DFT results

rev-vdW-DF2 predicts that the band of the antisymmetric C-H stretch of CH3 bonded to Hf (2 modes per cell) at the reacting site after the step O-H* + Hf(MeCp)2Me(OMe) → O-Hf(MeCp)Me(OMe)* + MeCpH on α-cristobalite SiO₂(101) with a single-silanol density of 4.9 nm⁻² (A_cell = 1.6 nm²) (remark: not checked against measurements; the product may have lower forms) has an out-of-plane IR intensity per cell of 5.1 km/mol. r²SCAN+rVV10 on r²SCAN geometries gives the recoil ejection of HfCl3 from the surface of initially bare monoclinic HfO2(-111), then modified (O replaced by 2 Cl: 5.3 per nm²) (kick along the outward normal to the group HfCl3 as a whole, which has 3 Hf-Cl bonds to the surface and whose Hf lies 1.59 Å below the highest atom, 1.31 nm² cell at 0 K) (remark: not checked against measurements) an energy to remove a neutral HfCl₃ fragment to infinity without any relaxation of 6.70 eV. RPBE//rev-vdW-DF2 predicts that AlHI2 adsorbed on Al-terminated NiAl(100) (remark: the same calculation in rev-vdW-DF2 missed its lab check) has an adsorbate binding energy (negative = attractive) of -1.97 eV and a formation energy referenced to solid Al and gas-phase HI and H₂ of -3.42 eV. DFT-HSE06 gives oxygen vacancy (V_O) in amorphous tin zinc oxide with Sn:Zn = 1:2 (averaged over 4 sites whose O site has 1 Sn and 2 Zn neighbours) (remark: a learned potential made the glass; probably too shallow; leaves out levels buried in the valence band; some of its traps are shallow in r2SCAN, and may ionise in a larger cell) an occupied KS defect level relative to the CBM, charge state 0 of -1.35 eV. r²SCAN+rVV10 on rescaled rev-vdW-DF2 geometries predicts that subsurface interstitial H under the ferromagnetic Ni(100) surface (1.8 H atoms/nm², most stable site 2.15 to 4.3 Å deep) (remark: the same calculation in rev-vdW-DF2 missed its lab check on pure metals) has an energy relative to the H adatom of 0.72 eV. ωB97M-V//ωB97X-D3(BJ) predicts that the gas-phase dissociation SeMe(OtBu)⁻ → SeMe + OtBu⁻ (remark: not checked against measurements) has a dissociation energy (T = 0 K) of 0.84 eV. LDA on r²SCAN+rVV10 geometries predicts that a substrate-free ZrO₂ film 6 cation layers thick, cut parallel to the (001) plane of the antipolar Pbca crystal (a × b × c = 10.1 × 5.3 × 5.1 Å for indexing, unterminated, 1 La_Zr and 1 H_i in a 53 Å² surface cell, dopants in the sub-surface cation layer) (remark: not checked against measurements) has a solution energy E_sol referenced to h-La₂O₃, H₂O and m-ZrO₂ of -0.730 eV per La and a vacuum-level step change ΔΔE_vac (doped minus undoped, dopant side minus opposite side) of 0.07 eV. harmonic transition-state theory on r²SCAN+rVV10//rev-vdW-DF2 predicts that the step ZrBr₄* + SiCl₃* → ZrBr₃* + SiBrCl₃* on the Si-terminated (021) facet of ZrSi₂ (axes c < a < b) (remark: the same calculation in rev-vdW-DF2 missed its lab check on barriers; close to its periodic image, so may depend on the cell's size; only an estimate, as no saddle converged; further bonds break past the saddle) has a log10 of the forward rate constant in s⁻¹ at 200 °C, per site at unit coverages of -3.5, a log10 of the forward rate constant in s⁻¹ at 300 °C, per site at unit coverages of -0.7, a log10 of the forward rate constant in s⁻¹ at 400 °C, per site at unit coverages of 1.3 and a base-10 logarithm of the per-site reverse rate constant in s⁻¹ at 300 °C and unit coverages of 7.6.